| Crystal | System | Functional | Remark | Result |
|---|---|---|---|---|
| r-TiO₂ (rutile phase) | (101)-oriented film strained by 25% of its lattice mismatch with RuO₂, P21/c phase | LDA | not checked against measurements | calculated energy band gap 1.8 eV |
| Hf₀.₅Zr₀.₅O₂, tetragonal, S.G. P42/nmc, cation sites 6.25% Al and 6.25% Ta | epitaxially strained to the (001) plane of the polar phase at -2% biaxial strain, in its own lowest-energy orientation, single Hf₁₄Zr₁₄Al₂Ta₂O₆₄ SQS | r²SCAN | not checked against measurements; the tetragonal cell is distorted, and is tetragonal only on average | calculated energy band gap (counting any defect levels) 4.3 eV |
| cubic rocksalt (B1) GaN with calcium and niobium substituting 4.17% and 2.08% of the cations, respectively | σ = 0, single SQS configuration, Ga₄₅Ca₂NbN₄₈ | r²SCAN | the same calculation in HSE06 missed its lab check | calculated energy band gap (counting any defect levels) 1.0 eV |
| Hf₀.₅Zr₀.₅O₂ + 9.38 at.% Si (cation basis), orthorhombic Pbca, antipolar | σ = 0, single SQS configuration, Zr₁₅Hf₁₄Si₃O₆₄ | r2SCAN+rVV10 | not checked against measurements | calculated energy band gap (counting any defect levels) 4.1 eV |
| defective monoclinic HfO₂ (P21/c) containing non-charge-compensated O vacancies, 6.25% of O sites | no external stress, supercell composition Hf₃₂O₆₀ | HSE06 | not checked against measurements | calculated energy band gap (counting any defect levels) 1.6 eV |
| hexagonal wurtzite AlN with a cation-site Ti fraction of 4.17% and an anion-site C fraction of 4.17% | σ = 0, single SQS configuration, Al₄₆Ti₂C₂N₄₆ | HSE06 on r2SCAN+rVV10 geometries | this method missed its lab check | calculated energy band gap (counting any defect levels) 4.8 eV |
| m-phase ZrO₂ (P21/c) containing yttrium at 3.12% and niobium at 3.12% of all cations | σ = 0, single SQS configuration, Zr₃₀YNbO₆₄ | HSE06 on r2SCAN+rVV10 geometries | not checked against measurements | calculated energy band gap (counting any defect levels) 4.6 eV |
| Sn-doped rutile TiO₂ (1 Sn replacing Ti in 8 formula units) | (101)-oriented film, in-plane lattice parameters fixed to those of SnO₂, space group P1 | r2SCAN+rVV10 | not checked against measurements; for one orientation of the dopants | calculated energy band gap 2.5 eV |
| r-TiO₂ (rutile phase) | (111) epilayer with -1% biaxial strain, sp. gr. C2/m | HSE06 on r2SCAN+rVV10 geometries | not checked against measurements | calculated energy band gap 3.4 eV |
| Fe-doped polar orthorhombic ZrO₂ (Pca2₁) with Fe on 18.8% of cation sites and charge-compensating vacancies on 4.69% of O sites | σ = 0, single SQS configuration, Zr₂₆Fe₆O₆₁ | r2SCAN+rVV10 | not checked against measurements | calculated energy band gap (counting any defect levels) 1.5 eV |
| HfO₂ + 9.38 at.% Ce (cation basis), orthorhombic Pbca, antipolar | σ = 0, single SQS configuration, Hf₂₉Ce₃O₆₄ | HSE06 on r2SCAN+rVV10 geometries | not checked against measurements | calculated energy band gap (counting any defect levels) 4.1 eV |
| rutile TiO₂ with 1 Sr_Ti and 2 H_i per 8-f.u. cell | lowest in energy of the arrangements tried, relaxed to σij = 0, Cm space group | DD-PBE0 on r2SCAN+rVV10 geometries | not checked against measurements; the rutile cell is partly reconstructed | calculated energy band gap 4.2 eV |
| rutile TiO2 with 1 Mg for Ti and 1 O vacancy in 8 formula units | lowest arrangement found, (101) film clamped to the lattice of MoO2, space group P1 | HSE06 on r2SCAN+rVV10 geometries | not checked against measurements; for one orientation of the dopants | calculated energy band gap 3.9 eV |
| Y-doped polar orthorhombic ZrO₂ (Pca2₁) with Y on 6.25% of cation sites and charge-compensating vacancies on 1.56% of O sites | (111) thin film, in-plane biaxial strain +1%, one Zr₃₀Y₂O₆₃ quasirandom supercell, homogeneous ferroelectric switching along the polar/spacer layer-exchange path | HSE06 on r2SCAN+rVV10 geometries | - | calculated energy band gap (at the transition state) 5.1 eV |
| Ga/Nb-codoped ZrO₂ in the antipolar Pbca phase, 3.12 cation% Ga and 3.12 cation% Nb | σ = 0, single SQS configuration, Zr₃₀GaNbO₆₄ | LDA | not checked against measurements | calculated energy band gap (counting any defect levels) 3.2 eV |
| Y-doped polar orthorhombic Hf₀.₅Zr₀.₅O₂ (Pca2₁) with Y on 12.5% of cation sites and charge-compensating vacancies on 3.12% of O sites | (001) film, equibiaxial strain 0%, one SQS realization, cell contents Hf₁₄Zr₁₄Y₄O₆₂ | HSE06 on r2SCAN+rVV10 geometries | not checked against measurements | calculated energy band gap (counting any defect levels) 5.3 eV |
| Ruddlesden-Popper phase Sr₂TiO₄ | (001) film at -3% biaxial strain, space group Cmce | HSE06 on r2SCAN+rVV10 geometries | not checked against measurements | calculated energy band gap 3.8 eV |
| tetragonal (P42/nmc) HfO2 | clamped to the polar phase's (001) plane at -1% biaxial strain, in its own lowest orientation | HSE06 on r2SCAN+rVV10 geometries | not checked against measurements | calculated energy band gap 6.3 eV |
| antipolar orthorhombic (Pbca) HfO2 with Si on 6.25% of the cation sites, with the dopants filling adjacent cation planes in turn, normal to the polar phase's c axis | stress-free, Hf30Si2O64 cell | LDA | not checked against measurements | calculated energy band gap (counting any defect levels) 4.0 eV |
| polar Pca2₁ phase of HfO₂ with 6.25 cat.% Sc and 6.25 cat.% Nb | no applied stress, one quasirandom Hf₂₈Sc₂Nb₂O₆₄ supercell, single-domain homogeneous reversal, Pbcm-mediated, O crossing from one side of the cation planes to the other | HSE06 on r2SCAN+rVV10 geometries | - | calculated energy band gap (at the transition state) 4.7 eV |
| non-polar Pbcn phase of HfO₂ with 6.25% of the cations replaced by La and 6.25% by Nb | σ = 0, single SQS configuration, Hf₂₈La₂Nb₂O₆₄ | PBEsol | not checked against measurements | calculated energy band gap (counting any defect levels) 3.6 eV |
| layered hexagonal (held flat) Al0.83Sc0.17N with Y on 12.5% of the cation sites | stress-free, one quasi-random Al34Sc8Y6N48 cell | HSE06 on r2SCAN+rVV10 geometries | this method missed its lab check | calculated energy band gap (counting any defect levels) 2.9 eV |
| gadolinium and cerium co-doped monoclinic Hf₀.₅Zr₀.₅O₂ (P21/c) on 6.25% and 3.12% of cation sites respectively, with 1.56% of O sites vacant for charge compensation | σ = 0, single SQS configuration, Zr₁₅Hf₁₄Gd₂CeO₆₃ | r2SCAN+rVV10 | not checked against measurements; 4f levels left out | calculated energy band gap (counting any defect levels) 2.2 eV |
| Ca-doped polar orthorhombic HfO₂ (Pca2₁) with Ca on 3.12% of cation sites and charge-compensating vacancies on 1.56% of O sites | epitaxially strained to the (111) plane of the polar phase at 0% biaxial strain, in its own lowest-energy orientation, single Hf₃₁CaO₆₃ SQS | HSE06 on r2SCAN+rVV10 geometries | not checked against measurements | calculated energy band gap (counting any defect levels) 5.2 eV |
| AlN, layered hexagonal, buckling suppressed by constraint, cation-site dopants Zn (8.33%) and Si (8.33%) | on a wurtzite-phase (0001) template at -1% epitaxial strain, single quasirandom Al₄₀Zn₄Si₄N₄₈ supercell | LDA | the same calculation in HSE06 missed its lab check | calculated energy band gap (counting any defect levels) 3.4 eV |
| wurtzite-structure GaN containing 8.33 at.% lithium and 8.33 at.% tantalum relative to total cations | σ = 0, single SQS configuration, Ga₄₀Li₄Ta₄N₄₈ | r²SCAN | the same calculation in HSE06 missed its lab check | calculated energy band gap (counting any defect levels) 1.4 eV |
| wurtzite GaN with Yb on 33.3% of the cation sites | stress-free, one quasi-random Ga32Yb16N48 cell | HSE06 | this method missed its lab check; 4f levels left out | calculated energy band gap (counting any defect levels) 3.1 eV |
| perovskite SrTiO₃ with 1 Sr replaced by Ba in a supercell of 4 formula units | (110) film clamped to the lattice of SrRuO3, space group Pm | DD-PBE0 on r2SCAN+rVV10 geometries | not checked against measurements; functionals give different space groups; for one orientation of the dopants | calculated energy band gap 3.4 eV |
| antipolar orthorhombic (Pbca) ZrO2 | clamped to the polar phase's (111) plane at +1% biaxial strain, in its own lowest orientation | LDA | not checked against measurements | calculated energy band gap 3.8 eV |
| polar Pca2₁ phase of HfO₂ with 12.5 cat.% La and 6.25 cat.% W | no applied stress, one quasirandom Hf₂₆La₄W₂O₆₄ supercell, single-domain homogeneous reversal, Pbcm-mediated, O crossing from one side of the cation planes to the other | HSE06 on r2SCAN+rVV10 geometries | - | calculated energy band gap (at the transition state) 3.6 eV |
| perovskite BaZrO₃ with 1 Ba replaced by Ca in a supercell of 8 formula units | stress-free, space group Pm | DD-PBE0 on r2SCAN+rVV10 geometries | not checked against measurements | calculated energy band gap 5.2 eV |
| Hf₀.₅Zr₀.₅O₂ with the monoclinic P21/c structure, La acceptors on 12.5% of the cation sublattice, O-site vacancies (3.12%) providing charge compensation | epitaxially strained to the (001) plane of the polar phase at +2% biaxial strain, in its own lowest-energy orientation, single Hf₁₄Zr₁₄La₄O₆₂ SQS | HSE06 on r2SCAN+rVV10 geometries | not checked against measurements | calculated energy band gap (counting any defect levels) 5.2 eV |